Computed values

We ran DFT (r2SCAN) on GaTi<sub>4</sub>N<sub>3</sub> (gallium titanium nitride) (P6<sub>3</sub>/mmc, no. 194) (element: H) and found that its theoretical band gap once filled with H is 0.00 eV.